{"compound": "F4Fe3MnSe4", "space_group": "P3m1", "method": "r²SCAN+rVV10", "remark": "doubtful: it includes the strain energy of another functional's geometry", "energy of mixing from MnSeF and FeSeF in the P3m1 structure [meV/atom]": 10.39}
{"compound": "F4FeMn3Se4", "space_group": "P3m1", "method": "SevenNet-l3i5 (machine-learned potential)", "remark": "doubtful: it includes the strain energy of another functional's geometry", "energy of mixing from MnSeF and FeSeF in the P3m1 structure [meV/atom]": -4.340}